DFT results

r²SCAN+rVV10 run on half-Heusler BiLuPd(100) surface finished: WF = 3.6 eV
r²SCAN run on ZrZn2Ge2 in Cmcm, (131) surface finished: WF = 4.4 eV